DFT results

1. La6AgIn (P-6m2): r2SCAN meta-GGA formation enthalpy -0.20 eV per atom
2. Hf2ZrS4Se2, sheet, +3.2% uniaxial strain along a shortest lattice vector: GGA-PBE ΔE vs. the undeformed cell 8.354 meV per atom, uniaxial stress (tension positive) 2.130 N/m
3. Al6N5Sb (P3m1): GGA-PBEsol density ρ 3.813 g/cc, average nearest-neighbor distance ⟨dNN⟩ 1.965 Å, a 3.105 Å, unit-cell parameter c 18.44 Å, avg. NN distance at the Sb site (4 neighbors) 3.018 Å
4. w-aluminium nitride: GGA-PBE elastic modulus C33 355.3 GPa, elastic modulus C44 112.2 GPa, polycrystalline Poisson's ratio ν (Hill average) 0.241, empirically estimated Vickers hardness 18.34 GPa, aggregate compressional wave velocity VP 10.55 km/s, S-wave velocity of the polycrystalline material 6.159 km/s; vs lab value: C33 = 395 GPa (wurtzite), C44 = 120 GPa (wurtzite, 300 K), Poisson's ratio = 0.25 (hexagonal, ceramic), Vickers hardness = 12 GPa (ceramic, hot-pressed), longitudinal speed of sound = 10.4 km/s, transverse speed of sound = 6280 m/s, or 6.28 km/s (ceramic)
5. orthorhombic Ag5AuSn2 (Amm2, no. 38): GGA-PBEsol average DOS within approximately ±0.2 eV of the Fermi level 0.268 states/eV per atom
6. orthorhombic TiSiO4 (titanium orthosilicate) (Cmmm, no. 65): WC (remark: without LO-TO splitting) highest-frequency Γ mode without LO–TO splitting 853 1/cm
7. hexagonal Ti2CSn (P63/mmc, no. 194), in the unit cell of Hf2CSn: r2SCAN meta-GGA average DOS within approximately ±0.2 eV of the Fermi level 0.614 states/eV per atom
8. trigonal WSiGe (P3212, no. 153), +1.5% [0001] uniaxial strain: r2SCAN meta-GGA (remark: without LO-TO splitting) highest-frequency Γ mode without LO–TO splitting 347 1/cm
9. hexagonal Nb5As6 (P63/mcm, no. 193): r2SCAN meta-GGA average DOS within approximately ±0.4 eV of the Fermi level 0.576 states/eV per atom
10. monoclinic TaMoW2 (P2/m, no. 10): SevenNet-0 (machine-learned potential) bulk modulus K 262 GPa
11. monoclinic Pb5CdTe6 (C2/m, no. 12): PET-MAD-S 1.6 (machine-learned potential) VRH shear modulus G 17.85 GPa, Hill Young's modulus EH 46.51 GPa
12. orthorhombic Ni2GeSi (Pmm2, no. 25), +2.4% [001] uniaxial strain, lateral dimensions fixed: DFT-LDA average DOS within approximately ±0.2 eV of the Fermi level 0.320 states/eV per atom, mean magnitude of the group velocity on the Fermi surface 5.813 10⁵ m/s